Simulation summary

With DFT-HSE06, we obtain for NaV4O8 (space group #8) a calculated min. direct gap of 1.77 eV, a theoretical density of 4.10 g cm⁻³ and an E_compound − E_competing phases of 38 meV per atom.